Calculated properties

| Formula | Space group | Functional | Remark | net spin moment [μB per atom] |
|---|---|---|---|---|
| PdLiH3 | No. 167 | r2SCAN | - | 0.0 |
| Zr7B2N6 | P-3m1 | r2SCAN | - | 0.0 |
| TaTiO4 | No. 119 | PBEsol | the magnetic order is undecided | 0.1 |
| Zn3CdMg2Sr3Sb6 | No. 62 | r2SCAN | - | 0.0 |
| 3R-tantalum disulfide | - | vdW-DF3-opt2 | - | 0.0 |
| ZrAlO2N | No. 194 | HSE06 | - | 0.0 |
| InZnCu5Ti3 | No. 160 | r2SCAN | the magnetic order is undecided | 0.0 |
| HgCu2SiTe3S | No. 8 | r2SCAN+rVV10 | - | 0.0 |
| Al4As2S3 | No. 33 | r2SCAN+rVV10 | - | 0.0 |
| platinum(II) sulfide | No. 84 | r2SCAN | - | 0.0 |
| LiMg6Ga2AlTe9 | C222 | r2SCAN+rVV10 | - | 0.0 |
| CaLaNd2Te4 | P4/mmm | r2SCAN | 4f moments left out | 0.0 |